Within transition-state theory on HSE06-D3(BJ)//r2SCAN+rVV10, the reaction C4H11O3Si* + H2 → Si(nBu)(OH)3 + H* at a full inhibitor layer of butyltrihydroxysilane (bound by Si(nBu)(OH)3 → SiC4H11O3* + H*; 2.8 per nm²) on methylated amorphous SiO2 (a model of SiOCH), with 2.8 Si-CH3 and 1.4 OH per nm² (1.45 nm² cell, gas at 10 Pa) (remark: r2SCAN+rVV10 missed its lab check on layers' densities and losses; one patch of a glass that a learned potential made; the slab may have a lower form) is found to have a log10 of the net rate per site in s⁻¹, ignoring competing reactions (150 °C) of -27.8, a log10 of the net rate per site in s⁻¹, ignoring competing reactions (250 °C) of -21.9, a log10 of the net rate per site in s⁻¹, ignoring competing reactions (350 °C) of -18.0 and a log10 of the net rate per site in s⁻¹, ignoring competing reactions (450 °C) of -15.2.
The reaction O-H* + HfCl4 → O-HfCl3* + HCl at a full inhibitor layer of 3-hexyne (bound by hexyne + H* → C6H11*; 3.1 per nm²), less one molecule per cell, on TiN(111) surface with a full O monolayer at bulk-continuation N sites, one in three O present as O-H (1.62 nm² supercell, gas pressure 10 Pa) was studied in transition-state theory on rev-vdW-DF2//r2SCAN+rVV10 (remark: not checked against measurements; the top may be a constrained point on the way into the layer; with estimated vibrations), where its log10 of the net rate per site in s⁻¹, ignoring competing reactions (150 °C) equals -4.0, its log10 of the net rate per site in s⁻¹, ignoring competing reactions (250 °C) equals -3.5 and its log10 of the net rate per site in s⁻¹, ignoring competing reactions (350 °C) equals -3.2.
The reaction HfCp2Me2 → C12H15Hf* + H* (by C-H scission; HfCp2Me2 = bis(cyclopentadienyl)dimethylhafnium) at a full inhibitor layer of 3-hexyne (bound by hexyne → C6H9* + ½ H2; 3.2 per nm²), less one molecule per cell, on clean (0001) facet of Ru (1.57 nm² supercell, gas pressure 10 Pa) was studied in transition-state theory on r2SCAN+rVV10 (remark: not checked against measurements; assumes that the H is carried off; with estimated vibrations), where its log10 of the net rate per site in s⁻¹, ignoring competing reactions (150 °C) equals -13.7, its log10 of the net rate per site in s⁻¹, ignoring competing reactions (250 °C) equals -11.7 and its log10 of the net rate per site in s⁻¹, ignoring competing reactions (350 °C) equals -10.4.
Within transition-state theory on rev-vdW-DF2//r2SCAN+rVV10, the reaction HfCp(NMe2)3 → Hf(C5H5)(NMe2)2* + NMe2* (HfCp(NMe2)3 = (cyclopentadienyl)tris(dimethylamido)hafnium) on clean (100) facet of Cu (1.01 nm² supercell, gas pressure 10 Pa) (remark: this method missed its lab check on sticking probabilities; crowded by its periodic images; the adsorbed molecule has a nearly broken bond; the product can fall back, so it assumes a further step that takes 1 s) is found to have a log10 of the net rate per site in s⁻¹, ignoring competing reactions (150 °C) of -1.3, a log10 of the net rate per site in s⁻¹, ignoring competing reactions (250 °C) of -4.3, a log10 of the net rate per site in s⁻¹, ignoring competing reactions (350 °C) of -6.3 and a log10 of the net rate per site in s⁻¹, ignoring competing reactions (450 °C) of -7.8.
The reaction O-H* + LaCp3 → O-La(C5H5)2* + CpH (LaCp3 = tris(cyclopentadienyl)lanthanum) at a full inhibitor layer of butanethiol (bound by BuSH + OH* → C4H9S* + H2O; 3.3 per nm²) on a-HfO$_2$ (6.7 OH/nm²) (1.19 nm² supercell, gas pressure 10 Pa) was studied in transition-state theory on ωB97M-V//r2SCAN+rVV10 (remark: not checked against measurements; one patch of a glass that a learned potential made; the inhibitors move aside, over an unknown barrier; with estimated vibrations), where its log10 of the net rate per site in s⁻¹, ignoring competing reactions (150 °C) equals -12.7, its log10 of the net rate per site in s⁻¹, ignoring competing reactions (250 °C) equals -8.6 and its log10 of the net rate per site in s⁻¹, ignoring competing reactions (350 °C) equals -7.5.
The reaction HfCl4 → HfCl3* + Cl* at a full inhibitor layer of 1,2-ethanedithiol (bound by ethanedithiol → C2H5S2* + ½ H2; 3.4 per nm²), less one molecule per cell, on bare W(110) (1.48 nm² cell, gas at 10 Pa) was studied in transition-state theory on rev-vdW-DF2//r2SCAN+rVV10 (remark: not checked against measurements; an unconfirmed saddle; the product can fall back, so it assumes a further step that takes 1 s; with estimated vibrations), where its log10 of the net rate per site in s⁻¹, ignoring competing reactions (150 °C) equals -4.2, its log10 of the net rate per site in s⁻¹, ignoring competing reactions (250 °C) equals -3.3 and its log10 of the net rate per site in s⁻¹, ignoring competing reactions (350 °C) equals -2.7.
Within transition-state theory on optB88-vdW//r2SCAN+rVV10, the reaction Hf(NMe2)4 → C8H23HfN4* + H* (by C-H scission; Hf(NMe2)4 = tetrakis(dimethylamido)hafnium) at a full inhibitor layer of ethanol (bound by EtOH → C2H5O* + H*; 5.1 per nm²), less one molecule per cell, on bare C54-TiSi2(001) (1.57 nm² cell, gas at 10 Pa) (remark: not checked against measurements; a lower path may exist; a product has no bond to the surface, and might desorb; assumes that the H is carried off; the inhibitors move aside, over an unknown barrier; the slab has a lower form; with estimated vibrations) is found to have a log10 of the net rate per site in s⁻¹, ignoring competing reactions (150 °C) of -16.7, a log10 of the net rate per site in s⁻¹, ignoring competing reactions (250 °C) of -14.9 and a log10 of the net rate per site in s⁻¹, ignoring competing reactions (350 °C) of -13.7.
Within transition-state theory on rev-vdW-DF2//r2SCAN+rVV10, the reaction Ru(cymene)(chd) → Ru(cymene)* + chd* (Ru(cymene)(chd) = (1,3-cyclohexadiene)(p-cymene)ruthenium) on bare Mo(110) (1.12 nm² cell, gas at 10 Pa) (remark: this method missed its lab check on sticking probabilities; a higher saddle may lie on the way; crowded by its periodic images; the adsorbed molecule has a nearly broken bond; the product can fall back, so it assumes a further step that takes 1 s; with estimated vibrations) is found to have a log10 of the net rate per site in s⁻¹, ignoring competing reactions (150 °C) of -9.8, a log10 of the net rate per site in s⁻¹, ignoring competing reactions (250 °C) of -6.5, a log10 of the net rate per site in s⁻¹, ignoring competing reactions (350 °C) of -5.4 and a log10 of the net rate per site in s⁻¹, ignoring competing reactions (450 °C) of -4.7.